wurtzite MgTe, antimony incorporated on the tellurium sublattice | r2SCAN+rVV10 with HSE06 band edges | zero phonon line (electron capture at charge 0): 2.20 eV | relaxation energy (electron capture at charge 0): 0.40 eV | mean phonon energy (electron capture at charge 0): 27 meV | lower bound on the Huang Rhys factor (electron capture at charge 0): 14.5 | classical barrier to nonradiative capture (electron capture at charge 0): 2.05 eV | emission peak if radiative (electron capture at charge 0): 1.81 eV
antifluorite Ca$_2$Ge, lithium incorporated on the calcium sublattice | r2SCAN with HSE06 band edges | zero phonon line (electron capture at charge 0): 0.67 eV | relaxation energy (electron capture at charge 0): 0.06 eV | emission peak if radiative (electron capture at charge 0): 0.61 eV | emission width at 300 K (electron capture at charge 0): 0.14 eV
La$_3$ONS$_2$ (C2/m, no. 12), magnesium incorporated on the lanthanum sublattice, Wyck. 4i, x/a = 0.2, y/b = 0, z/c = 0.67 | r2SCAN with HSE06 band edges | zero phonon line (electron capture at charge 0): 2.12 eV | relaxation energy (electron capture at charge 0): 0.67 eV | mean phonon energy (electron capture at charge 0): 36 meV | lower bound on the Huang Rhys factor (electron capture at charge 0): 18.6 | classical barrier to nonradiative capture (electron capture at charge 0): 0.78 eV | emission peak if radiative (electron capture at charge 0): 1.44 eV
YGaS$_3$ (Ama2, no. 40), zirconium incorporated on the yttrium sublattice | r2SCAN+rVV10 with HSE06 band edges (remark: further charges may be stable) | zero phonon line (hole capture at charge 0): 2.02 eV | relaxation energy (hole capture at charge 0): 0.33 eV | mean phonon energy (hole capture at charge 0): 36 meV | lower bound on the Huang Rhys factor (hole capture at charge 0): 9.3 | classical barrier to nonradiative capture (hole capture at charge 0): 2.13 eV | emission peak if radiative (hole capture at charge 0): 1.69 eV
polar orthorhombic ZrO$_2$, chlorine incorporated on the oxygen sublattice, Wyckoff site 4a, x = 0.13, y = 0.43, z = 0.36 | DFT-HSE06 (remark: further charges may be stable) | zero phonon line (hole capture at charge 0): 4.96 eV | relaxation energy (hole capture at charge 0): 0.77 eV | mean phonon energy (hole capture at charge 0): 68 meV | lower bound on the Huang Rhys factor (hole capture at charge 0): 11.3 | classical barrier to nonradiative capture (hole capture at charge 0): 5.72 eV | emission peak if radiative (hole capture at charge 0): 4.19 eV
AgCu$_2$NbSe$_4$ (P-42m, no. 111), interstitial hydrogen | r2SCAN+rVV10 with HSE06 band edges | zero phonon line (electron capture at charge +1): 1.12 eV | relaxation energy (electron capture at charge +1): 0.45 eV | emission peak if radiative (electron capture at charge +1): 0.67 eV | emission width at 300 K (electron capture at charge +1): 0.37 eV
SrMg2S3 (P-3m1), Li on Mg's site | r2SCAN with HSE06 band edges (remark: further charges may be stable) | zero phonon line (electron capture at charge 0): 3.05 eV | relaxation energy (electron capture at charge 0): 0.75 eV | mean phonon energy (electron capture at charge 0): 34 meV | lower bound on the Huang Rhys factor (electron capture at charge 0): 22.0 | classical barrier to nonradiative capture (electron capture at charge 0): 1.76 eV | emission peak if radiative (electron capture at charge 0): 2.30 eV
marcasite-type FeSe$_2$ (Pnnm, no. 58), interstitial hydrogen | r2SCAN with HSE06 band edges | zero phonon line (hole capture at charge -1): 0.81 eV | relaxation energy (hole capture at charge -1): 0.11 eV | mean phonon energy (hole capture at charge -1): 42 meV | lower bound on the Huang Rhys factor (hole capture at charge -1): 2.6 | classical barrier to nonradiative capture (hole capture at charge -1): 1.13 eV | emission peak if radiative (hole capture at charge -1): 0.70 eV